Calculated properties

molybdenum (Mo), interstitial H diffusion, path: the lowest for long-range travel by RPBE (remark: the same calculation in PBEsol missed its lab check) → pressure derivative of the migration barrier, dE_m/dP 0.1 Å^3, minimum ∂E_m/∂ε_biax over orientations, (110) plane, tensile strain positive -46 meV/%, biaxial strain sensitivity of the activation energy for migration, (110) plane, tension positive, signed maximum over orientations 10 meV/%, min. dE_m/dε over orientations (uniaxial stress ∥ [100], tensile ε > 0) -32 meV/%, maximum strain derivative of the migration barrier over orientations, uniaxial stress along [100] (tensile strain positive) 15 meV/%
InGaZnO₄ quenched into the amorphous state at 3 K ps⁻¹, O atom (neighbours Ga at 1.93 Å (which has 4 O), Ga at 1.98 Å (5 O), Zn at 2.06 Å (4 O), In at 2.33 Å (6 O); 2.44 Å from the defect) at an O vacancy (charge 0; the missing O was bonded to 1 In, 1 Ga and 2 Zn; nearest metals Zn at 1.4 Å, Zn at 1.7 Å, In at 2.3 Å, Ga at 2.7 Å and Ga at 3.1 Å) by HSE06 ΔSCF on r2SCAN geometries (remark: not checked against measurements; a learned potential made the glass; includes a lasting rearrangement of the glass) → O 1s XPS binding energy shift vs. the mean over O atoms in the defect-free film 0.54 eV
I2 adsorbed on hydroxylated α-cristobalite SiO₂(101) with 4.9 single Si–OH groups per nm², molecular adsorbate, areal density 0.61 nm⁻² by rev-vdW-DF2//r2SCAN+rVV10 (remark: the same calculation in r2SCAN+rVV10 missed its lab check) → binding energy to the surface (negative if bound) -0.43 eV
reaction CH3C(CH3)CHC(CH3)CH3* → Hdmpd* + H* on Ru(10-11), Hdmpd: 2,4-dimethyl-1,3-pentadiene by rev-vdW-DF2 (remark: not checked against measurements) → reaction energy at infinite separation of the adsorbed species -0.75 eV
clean Ti-terminated TiN(111) surface with an adsorbed Ta_2 cluster, most stable cluster geometry obtained, surface reaction not included by RPBE (remark: the same calculation in r2SCAN+rVV10 missed its lab check; the slab's magnetism may be an artefact) → formation energy per atom relative to the bulk metal 1.30 eV, binding energy per atom relative to free atoms (positive = bound) 6.18 eV
amorphous oxide with a metal composition of In:Ga:Zn = 1:1:4, In atom (bonded to 5 O; 3.45 Å from the defect) at interstitial H (charge +1; as a hydroxyl; nearest metals Zn at 2.4 Å, Zn at 2.4 Å, Zn at 2.5 Å, Zn at 2.7 Å and Zn at 2.8 Å) by r²SCAN (remark: such values missed their lab check, which had only other elements; a learned potential made the glass; the sign means little, as η is near 1) → ¹¹⁵In quadrupolar coupling constant C_Q -169 MHz, η (EFG) 0.91
antipolar Pbca phase of Hf₀.₅Zr₀.₅O₂ with Ca substituted on 3.12% of the cation sites and 1.56% of the O sites vacant for charge compensation, lattice-matched to the polar phase's (111) plane under -1% biaxial strain, own minimum-energy orientation, cation disorder from a single Zr₁₆Hf₁₅CaO₆₃ SQS by GGA-PBEsol (remark: not checked against measurements) → shortest pseudocubic lattice parameter 5.003 Å, intermediate pseudocubic lattice constant 5.064 Å, long-axis lattice parameter of the pseudocubic cell 5.224 Å
germanium (Ge), Cl_Ge by HSE (remark: this method missed its lab check) → highest stable charge state 1 e, lowest charge state that is stable -1 e
Cu substituting for Al at the asymmetric 31° grain boundary (-5 -3 4)/(-3 2 1) in θ-CuAl2, antisites at 1.81 at./nm² in the lowest-energy distribution found by LAK + Landauer transport (remark: the same calculation in r2SCAN missed its lab check on pure metals' clean boundaries; includes any change in the boundary's own structure) → additional specific resistance due to the solute 0.046 fΩ m²
reaction (MeCp)* → cyclo[C(CH2)CHCHCHCH]* + H* on Rh(111) by harmonic transition-state theory on rev-vdW-DF2 (remark: this method missed its lab check on barriers) → decadic logarithm of the forward rate coefficient in s⁻¹ at 200 °C 10.3, decadic logarithm of the forward rate coefficient in s⁻¹ at 300 °C 10.8, decadic logarithm of the forward rate coefficient in s⁻¹ at 400 °C 11.2, log10 of the backward rate constant in site⁻¹ s⁻¹ at 300 °C and unit coverages 6.6
gas-phase dissociative electron attachment e⁻ + iPrCpH → C8H11⁻ (SMILES C[C](C)C1=CC=CC1) + H, parent molecule: 1-isopropylcyclopentadiene by PBE0-D3(BJ)//ωB97X-D3(BJ) (remark: not checked against measurements) → thermochemical threshold at 0 K 2.65 eV
silicon (001)-2x1 passivated with chlorine except at the sites involved, reaction Si3H8(g) → Si2H5* + SiH3* (dissociative adsorption) at the two atoms of one dimer (bare Si and bare Si), simulation cell of area 2.36 nm² by transition-state theory on RPBE//r2SCAN+rVV10 (remark: r2SCAN+rVV10 missed its lab check on barriers) → log_10 r for barrier crossing from the gas phase (r in s⁻¹ per unoccupied site, p = 1 Torr, T = 400 °C) -8.9, log_10 r for barrier crossing from the gas phase (r in s⁻¹ per unoccupied site, p = 1 Torr, T = 600 °C) -6.9, log_10 r for barrier crossing from the gas phase (r in s⁻¹ per unoccupied site, p = 1 Torr, T = 800 °C) -5.6, log_10 r for barrier crossing from the gas phase (r in s⁻¹ per unoccupied site, p = 1 Torr, T = 1000 °C) -4.6